Simulation summary

Q: What does r2SCAN on HSE06 geometries give for W on Ga's site in zinc-blende GaAs [F-43m] (charge +1, spin 1, about Td symmetry, nucleus: As with 4 Ga at 2.45 to 2.46 Å, 4.72 Å from the atom with the most spin, mean of 12 alike) (remark: the isotropic part lacks core polarization; in a test radical the isotropic part was over 25% off the all-electron value)?
A: The Fermi contact hyperfine constant of ⁷⁵As is 2.48 MHz and the axial hyperfine interaction parameter b for ⁷⁵As (where A∥ = a + 2b) is 0.44 MHz.

Task: estimate the DD-PBE0 on HSE06 geometries result for the As–vacancy pair in Ge (at the measured lattice, charge 0, spin 1/2, about Cs symmetry, nucleus: As with 3 Ge at 2.48 Å, part of the defect, 3.62 Å from the atom with the most spin) (remark: probably depends on the cell's size; sensitive to the k-mesh; rough, as it's sensitive to the k-mesh; the isotropic part lacks core polarization).
Answer: Fermi contact hyperfine constant of ⁷⁵As 0.49 MHz and axial hyperfine interaction parameter b for ⁷⁵As (where A∥ = a + 2b) -0.27 MHz